crystal, symmetry, case, theory, typical spacing from one silicon atom to the closest other silicon atom [Å], typical distance d(Si–Zr) to the closest Zr atom [Å], typical spacing from one zirconium atom to the closest other zirconium atom [Å]
Zr2Si (dizirconium silicide), I4/mcm, "random substitution of silicon by zirconium, 6.2 per 100 lattice sites, or 19% of the Si sites", DFT-PBEsol, 2.66, 2.76, 2.92